| crystal | system | theory | remark | result |
|---|---|---|---|---|
| gaseous InMe3(C2H4)⁻ | doublet, anion of: (ethylene)trimethylindium | ωB97X-D3(BJ) | - | Hirshfeld charge on In 0.45 e; net Hirshfeld charge of each methyl (CH3) ligand -0.34 e; q_Hirshfeld(C2H4) -0.43 e; Hirshfeld spin on In 0.09; Hirshfeld spin population per CH3 ligand 0.01; Hirshfeld spin population on the ethylene ligand 0.87 |
| gaseous InMe2(OCH2CF3) | name: dimethyl(2,2,2-trifluoroethoxo)indium | ωB97X-D3(BJ) | - | Hirshfeld charge on In 0.63 e; net Hirshfeld charge of each methyl (CH3) ligand -0.15 e; Hirshfeld charge on the 2,2,2-trifluoroethoxo ligand -0.34 e |
| gaseous InMe(PH3)⁺ | doublet, cation of: methyl(phosphine)indium | ωB97X-D3(BJ) | - | Hirshfeld charge on In 0.62 e; net Hirshfeld charge on the Me ligand 0.01 e; Hirshfeld (stockholder) charge on the phosphane ligand 0.37 e; Hirshfeld spin on In 0.60; Hirshfeld spin population on CH₃ 0.31; Hirshfeld ρ_spin(PH₃) 0.09 |
| gaseous InFI2 | name: fluorodiiodoindium | ωB97X-D3(BJ) | - | Hirshfeld charge on In 0.58 e; Hirshfeld charge on F -0.36 e; Hirshfeld charge on each I atom -0.11 e |
| gaseous InMe(OMe)⁻ | singlet, anion of: methoxo(methyl)indium | ωB97X-D3(BJ) | - | Hirshfeld charge on In -0.06 e; net Hirshfeld charge on the Me ligand -0.41 e; Hirshfeld charge on the methoxy ligand -0.53 e |
| gaseous InMe(NMe2)⁻ | singlet, anion of: (dimethylamido)(methyl)indium | ωB97X-D3(BJ) | - | Hirshfeld charge on In -0.09 e; net Hirshfeld charge on the Me ligand -0.41 e; Hirshfeld group charge q(NMe₂) -0.51 e |
| gaseous In(NMe2)⁺ | doublet, cation of: (dimethylamido)indium | ωB97X-D3(BJ) | - | Hirshfeld charge on In 0.68 e; Hirshfeld group charge q(NMe₂) 0.32 e; Hirshfeld spin on In 0.02; Hirshfeld spin population of the NMe2 group 0.98 |
| gaseous InH2(PH3)⁺ | singlet, cation of: dihydrido(phosphine)indium | ωB97X-D3(BJ) | - | Hirshfeld charge on In 0.70 e; Hirshfeld charge of each terminal hydrogen attached directly to the central indium -0.07 e; Hirshfeld (stockholder) charge on the phosphane ligand 0.43 e |
| gaseous InClBr2 | name: dibromochloroindium | ωB97X-D3(BJ) | - | Hirshfeld charge on In 0.59 e; Hirshfeld charge on Cl -0.23 e; Hirshfeld charge on each Br atom -0.18 e |
| gaseous In(O)H | name: hydridooxoindium | ωB97X-D3(BJ) | - | Hirshfeld charge on In 0.64 e; Hirshfeld charge on O -0.56 e; Hirshfeld charge on H -0.08 e |
| gaseous InCl2(NH2) | name: amidodichloroindium | ωB97X-D3(BJ) | - | Hirshfeld charge on In 0.68 e; Hirshfeld charge on each Cl atom -0.26 e; Hirshfeld charge on the NH2 ligand -0.17 e |
| gaseous InMe⁻ | doublet, anion of: methylindium | ωB97X-D3(BJ) | more diffuse functions might bind the anion more | Hirshfeld charge on In -0.56 e; net Hirshfeld charge on the Me ligand -0.43 e; Hirshfeld spin on In 0.93; Hirshfeld spin population on CH₃ 0.07 |
| gaseous InFI | name: fluoroiodoindium | ωB97X-D3(BJ) | - | Hirshfeld charge on In 0.52 e; Hirshfeld charge on F -0.37 e; Hirshfeld charge on I -0.15 e; Hirshfeld spin on In 0.64; Hirshfeld spin on F 0.10; Hirshfeld spin on I 0.27 |
| gaseous In(O)Me⁻ | doublet, anion of: methyloxoindium | ωB97X-D3(BJ) | - | Hirshfeld charge on In 0.04 e; Hirshfeld charge on O -0.70 e; net Hirshfeld charge on the Me ligand -0.34 e; Hirshfeld spin on In 0.53; Hirshfeld spin on O 0.30; Hirshfeld spin population on CH₃ 0.17 |
| gaseous In(NH2)⁺ | doublet, cation of: amidoindium | ωB97X-D3(BJ) | - | Hirshfeld charge on In 0.77 e; Hirshfeld charge on the NH2 ligand 0.23 e; Hirshfeld spin on In 0.02; Hirshfeld spin population of the amido group 0.98 |
| gaseous InH2(SMe)⁺ | doublet, cation of: dihydrido(methanethiolato)indium | ωB97X-D3(BJ) | - | Hirshfeld charge on In 0.71 e; Hirshfeld charge of each terminal hydrogen attached directly to the central indium -0.06 e; Hirshfeld charge on the methanethiolato ligand 0.41 e; Hirshfeld spin on In 0.04; Hirshfeld spin on each terminal H bound directly to the central In 0; Hirshfeld spin population on the methanethiolato ligand 0.97 |